DFT results

formula; symmetry; measured; theory; calculated energy gap [eV]
NbVMn₂; #225; -; DFT-r2SCAN; 0.00
LuSc2InN4; P4/mmm; -; LDA (VWN); 0.28
hexagonal InGaO3; P63/mmc; InGaO3 (β-Ga2O3 type, C2/m): band gap = 3.3 eV (approximate); DFT (LDA); 1.48
La₂Rh₂Sb; #71; -; DFT-HSE06; 0.00